{"compound": "a shorted capacitor of polar (Pca21) Hf0.5Zr0.5O2 (001) between Ti-ended TiN(111) electrodes", "system": "8 cation planes thick, ordered alloy, rock-salt TiN strained to fit the film, abrupt single-domain model, polarization counted from cubic fluorite, with 1/2 H added for each outermost cation at its top interface, polarized toward the top interface", "method": "spin-polarized r2SCAN+rVV10 on geometries relaxed without spin", "remark": "not checked against measurements; the reference film became distorted at an interface; includes any change in the interface's reconstruction", "hydrogenation energy of the interface relative to the stoichiometric one, referenced to H₂ at 0 K, uncorrected [eV per H added]": -0.64}